DFT-LDA run on WS2, isolated sheet, +3% uniaxial strain along the shortest lattice vector finished: calculated band gap Eg = 0.00 eV
PBE+D3(BJ) run on ZrBr4 [P2/c], on the lattice of ZrCl4 finished: ⟨dNN⟩ = 2.529 Å, mean radius of the first coordination shell around the bromine site = 2.625 Å